Computed values

With OFR2, we obtain for orthorhombic BeSiN2 [Pna21] a bulk elastic modulus of 224 GPa. With HSEsol, we obtain for villiaumite (sodium fluoride) a bulk elastic modulus of 53 GPa. In the lab, it shows a bulk modulus of 46.4 GPa (villiaumite, static compression).